- C₉H₁₀AgNO₂(012) (No. 4), top layer H (out of CNH₃), then H, C (out of CH₂), C, 2 H, H (out of CH₄), C, OH, ONH, half a plane of C, Ag₂C₂ (out of Ag₂C₃H₂), C₂O, CH, CNH₂ (out of CNH₃) and 2 H, from the bulk band edges: r²SCAN+rVV10 CBM depth below vacuum 1.48 eV
- Hf2Al (I4/mcm), (101) surface, ending in Hf over Al: r2SCAN work function Φ 3.76 eV
- C₉H₁₁Cd₂NO₁₃(001) (No. 2), top layer half a plane of H, then H₂O: r²SCAN+rVV10 specific surface energy 0.42 J m⁻²
- DyBCO (Ba₂DyCu₃O₇), (010) surface, top layer Ba₂DyO₃, then Cu₃O₄: r2SCAN work function Φ 2.30 eV
- Sr₂MgSb₂ (No. 36), Mg interstitial, in the growth that favours it most: r²SCAN+rVV10 with HSE06 band edges (remark: further charges may be stable) ΔEf(q = +2) with the Fermi energy at the VBM -1.15 eV, ΔEf(q = +1) with the Fermi energy at the VBM 0.13 eV, ΔEf(q = 0) with the Fermi energy at the VBM 1.47 eV
- Magnéli phase Ti₈O₁₅(12̄0), top layer half a plane of O, then O, O, half a plane of O and 2 O, from the bulk band edges: r²SCAN+U ionisation energy 5.04 eV
- CoRhAs(100) (No. 62), top layer Rh, then Co: r2SCAN specific surface energy 1.49 J m⁻²
- CuC2N3 (Cmcm), Cu vacancy: HSE06 (remark: further charges may be stable) acceptor ionization energy (0/-1) 1.16 eV, trap depth Ec − Et (0/-1) 2.24 eV
- InF(001) (No. 129), top layer In, then 2 F: r²SCAN+rVV10 specific surface energy 0.25 J m⁻²
- Cu₁₁V₆O₂₆ (No. 2), neutral O vacancy defect, site 2i at 0.27 0.6 0.28, O-rich: r2SCAN defect formation energy 2.14 eV
- BiAl₂S₄ (No. 126), S vacancy defect: HSE06 trap level Et − Ev (+2/0) 1.74 eV, trap depth Ec − Et (+2/0) 1.64 eV, acceptor ionization energy (0/-1) 2.54 eV, trap depth Ec − Et (0/-1) 0.83 eV
- CsCdBr3 (P63/mmc), Cs on Cd's site, in the growth that favours it most: r²SCAN+rVV10 with HSE06 band edges (remark: further charges may be stable) E_form (EF at midgap) 1.53 eV
- Ba₁₃Sn₈Si₆As₂₂ (No. 121), antisite As on the Si sublattice, site 4d at 0 0.5 0.25: r²SCAN+rVV10 with HSE06 band edges trap level Et − Ev (+1/0) 0.90 eV, donor ionization energy (+1/0) 0.28 eV, acceptor ionization energy (0/-1) 1.01 eV, trap depth Ec − Et (0/-1) 0.17 eV
- ZrFe₄P₂ (No. 136), isolated Mo solute atom: r2SCAN (remark: it replaces Fe; with a chemical potential of -0.03 eV for the replaced atom) E_sol relative to the pure solute element 0.61 eV
- Rb5LiO2Te (P4/mmm), Ba on Rb's site, site 4i at 0 0.5 0.26: HSE06 trap level Et − Ev (+1/0) 1.85 eV, donor ionization energy (+1/0) 0.10 eV
- Sb₂Te₂S (No. 166), S vacancy defect, in the growth that favours it most: r²SCAN+rVV10 with HSE06 band edges ΔEf(q = +2) with the Fermi energy at the VBM 0.46 eV, ΔEf(q = +1) with the Fermi energy at the VBM 0.91 eV, ΔEf(q = 0) with the Fermi energy at the VBM 1.37 eV
- Mg₅CdO₆ (No. 12), Mg interstitial: DD-RSH-CAM (remark: further charges may be stable) trap level Et − Ev (+2/+1) 5.78 eV, trap depth Ec − Et (+2/+1) 0.47 eV
- Ba₃Si₂As₄ (No. 15), H at an interstitial site: r²SCAN+rVV10 with HSE06 band edges trap level Et − Ev (+1/-1) 0.80 eV, trap depth Ec − Et (+1/-1) 0.53 eV
- Y₄Fe₃B₆(001) (No. 12), top layer 2 Y, then Fe and, on the other side, top layer Fe, then 2 Y: r2SCAN average surface energy 1.15 J m⁻², average tensile surface stress (τ11 + τ22)/2 0.7 N/m
- CuZn2(AsO4)2 (P-1), (001) surface, ending in O over O and Zn: r2SCAN surface relaxation Δz of the outer O atoms (relative to the slab center, outward positive) 0.04 angstrom
- pyrochlore Bi₂Pt₂O₇, O vacancy defect, site 8a at 0.12 0.12 0.12, in equilibrium with the phases into which the crystal would decompose: r²SCAN with HSE06 band edges (remark: further charges may be stable) ΔEf(q = +2) with the Fermi energy at the VBM -1.89 eV
- Sc₂Pt₂In(201) (No. 127), top layer Pt, then Sc: r2SCAN tensile surface stress τ averaged over in-plane directions 1.1 N/m
- Ba2TiO4 (P21/c), Cl on O's site, site 4e at 0.14 0.68 0.64: r²SCAN with HSE06 band edges (remark: further charges may be stable) trap level Et − Ev (+1/0) 4.35 eV, donor ionization energy (+1/0) 1.39 eV, acceptor ionization energy (0/-1) 4.95 eV, trap depth Ec − Et (0/-1) 0.79 eV
- chalcopyrite ZnSnN₂, Li-on-Zn substitution, in equilibrium with the phases into which the crystal would decompose: r²SCAN with HSE06 band edges ΔEf(q = 0) with the Fermi energy at the VBM 2.52 eV, ΔEf(q = -1) with the Fermi energy at the VBM 2.57 eV